* amorphous gallium zinc oxide with an atomic Ga:Zn ratio of 1:2, O atom (bonded to 1 Ga and 3 Zn; 3.21 Å from the defect) at interstitial H (charge +1; as a hydroxyl; nearest metals Zn at 2.3 Å, Ga at 2.4 Å, Ga at 2.8 Å, Zn at 3.0 Å and Zn at 3.1 Å): r2SCAN meta-GGA (remark: such values missed their lab check; a learned potential made the glass; includes a lasting rearrangement of the glass; the sign means little, as η is near 1) ¹⁷O quadrupolar coupling constant C_Q -3.18 MHz, EFG asymmetry parameter η 0.94
* N substituting for O in a stack of amorphous Ta2O5 sandwiched between TiN(001) electrodes, 2.1 Å from the terminating plane of the electrode at interface 1, local bonding 2 Ta + 1 Ti, density per area 8.6×10¹³ cm⁻²: r2SCAN meta-GGA (remark: one site in one model; the oxide holds a little charge at the Fermi level; only its sign was checked against measurements) shift in electron barrier height (positive if the EWF increases) 0.03 eV
* superlattice of alternating rutile TiO2 and ZrO2 layers in the (110) orientation, 1 and 3 cation planes in turn, stress-free, space group Pm, the ideal rutile cell's axes a ≤ b, single domain at 0 K and fixed strain: DFT (PBEsol) (remark: the same calculation in r2SCAN+rVV10 missed its lab check; the cell is polar, so this may be a frozen ferroelectric's response; undoped rutile TiO2 comes out much too soft) mean zero-frequency dielectric permittivity ε(0) 37.8, static k value (out of plane) 43.3, static relative permittivity along the a axis 40.0, static permittivity εb 40.0, zero-frequency relative permittivity for E ∥ c 33.5
* gaseous SiF2(OH)2, name: difluorodihydroxysilane: binary-encounter-Bethe (BEB) theory on Hartree-Fock orbitals with an ωB97M-V threshold (remark: not checked against measurements) Maxwellian EII rate coefficient at kT_e = 2 eV 2e-17 m³/s, Maxwellian EII rate coefficient at kT_e = 3 eV 3.1e-16 m³/s, Maxwellian EII rate coefficient at kT_e = 5 eV 3.6e-15 m³/s, Maxwellian EII rate coefficient at kT_e = 10 eV 2.9e-14 m³/s
* wurtzite Al0.75Sc0.25N with Lu on 12.5% of the cation sites, stress-free, one quasi-random Al30Sc12Lu6N48 cell: r2SCAN+rVV10 Al effective coordination number 4.0, mean bond distance of Al to its bonded neighbours 1.910 Å, Lu effective coordination number 4.1, mean bond distance of Lu to its bonded neighbours 2.162 Å, Sc effective coordination number 4.0, mean bond distance of Sc to its bonded neighbours 2.088 Å
* CaTiO3 (perovskite), (110) film at +2% biaxial strain, space group Pna21, pseudocubic axes a ≤ b, single domain at 0 K and fixed strain: DFT-LDA (remark: the same calculation in r2SCAN+rVV10 missed its lab check; the cell is polar, so this may be a frozen ferroelectric's response; r2SCAN+rVV10 overestimates undoped CaTiO3's permittivity) minimum principal static relative permittivity 105, principal static dielectric constant ε2 (ε1 ≤ ε2 ≤ ε3) 151, largest principal zero-frequency dielectric constant 154
* aqueous [Ti(C6H11NO4)(OH)2], octahedral, singlet, ligand bound by 1 alcohol O, 1 alcohol OH, 1 amine N and 1 carboxyl O, protonated at coordinated alcohol O; ligand, in any protonation state: bicinate: B3LYP-D4/C-PCM with 12 explicit outer waters mean bond length from Ti to the ligand's alcohol O 1.853 Å, dav(Ti–O_carboxyl) 2.006 Å, mean bond length from Ti to the ligand's alcohol OH 2.183 Å, mean titanium–amine nitrogen bond length 2.305 Å, mean Ti–OH bond distance 1.853 Å, number of H-bonds donated by the solute to the outer waters 3
* gas-phase dissociation Ni(CO)3(CNMe)⁻ → Ni(CO)3⁻ + CNMe, CNMe: methyl isocyanide: ωB97M-V//ωB97X-D3(BJ) (remark: not checked against measurements; the double hybrid and the other functionals disagree; the ion is at best metastable; a dipole-bound anion wouldn't show in this basis) ΔE_diss(0 K) 0.01 eV
* B3 aluminum antimonide, N_{Sb}: G0W0 from r2SCAN + r2SCAN+rVV10 relaxation energies (remark: a charge may not be stable; spin-orbit coupling matters here, and is left out; not converged with the cell's size; not checked against measurements) E(−1/−2) - E_VBM 1.82 eV
* CH3C(O)OOH + SiHF(SiH3)2 → CH3COOH + SiF(OH)(SiH3)2 (in water), un-ionized molecules at 1 M in pure water, without explicit solvation: DLPNO-CCSD(T)/CBS//B3LYP-D4 plus ωB97M-V/SMD solvation (remark: checked against only a few measurements) free-energy change ΔG from reactants to products at 25 °C -444.0 kJ/mol
* dissociation of adsorbed cyclo[C(C(C)(CH3))CCC(CH2)CHCH] into cyclo[C(C(C)(CH3))CCC(CH)CHCH]* and H* on Ru(0001): RPBE//rev-vdW-DF2 (remark: not checked against measurements) reaction energy with each species adsorbed separately 0.44 eV
* the gas-phase dissociative ionization e⁻ + Sb(NH2)2 → Sb(NH2)⁺ + NH2 + 2 e⁻: PBE0-D3(BJ)//ωB97X-D3(BJ) (remark: not checked against measurements) 0 K thermochemical threshold energy 9.92 eV